First-principles data

Formula; Space group; System; Theory; Result
Cd₂ZnSeTe₂(100) surface; Cmc2₁, #36; 6.6 Å thick layer; HSE06 hybrid DFT; calculated lowest direct band-gap energy E_dir 2.507 eV
FeIr₂Rh(100) surface; I4̄m2, #119; 7.5 Å thick layer; optB88-vdW; magnetic moment per atom 0.85 Bohr magnetons per atom
CuInSn; F-43m; (110) surface, 13.4 Å film; GAM; electronic DOS in a window of about ±0.2 eV centered on the Fermi energy 0.331 states/eV per atom
ZrAuGa; P63mc; -; DFT (PBEsol); "electronic DOS in a window of about ±0.2 eV centered on the Fermi energy 0.318 states/eV per atom; G_VRH 68.89 GPa; E_VRH 177.0 GPa; elastic modulus C11 247.8 GPa; elastic modulus C12 122.5 GPa; elastic modulus C13 82.66 GPa"
LaYSbO₂(100) surface; I4mm, #107; 5.9 Å thick layer; HSE12; electronic DOS in a window of about ±0.2 eV centered on the Fermi energy 0.193 states/eV per atom
La₂IrAu₃Al₄; C222, #21; Ag at the Au position (4-fold site), sublattice concentration 1/9; DFT (PBEsol); electronic DOS in a window of about ±0.4 eV centered on the Fermi energy 0.584 states/eV per atom
Zr₃TiNb₂Sn₂Pb; Amm2, #38; -; OFR2; electronic DOS in a window of about ±0.4 eV centered on the Fermi energy 0.926 states/eV per atom
YHBrI; P-3m1; sheet, 1 layer; r²SCAN+rVV10; ΔEf -1.71 eV per atom